- CoFe (P-6m2, hexagonal), (11-20) facet, 4.9 Å film: DFT-PBEsol (remark: doubtful: it includes the strain energy of another functional's geometry) γ_surf 4.6 J/m^2
- Mg2ZnPd (Fm-3m, cubic), (110) facet, 4.6 Å film: DFT-PBE γ_surf 0.8 J/m^2
- AuIn2Sb2 (P2/c), (001) surface, 11.4 Å film: DFT-r2SCAN density of states within about 0.2 eV of the Fermi energy 0.288 states/eV per atom
- PbSnTe2 (P4/mmm, tetragonal), bismuth substituting for tellurium (next to 2 Pb and 4 Sn), 1 in 16: PET-MAD-S 1.6 (machine-learned potential) energy of substitution 1.1 eV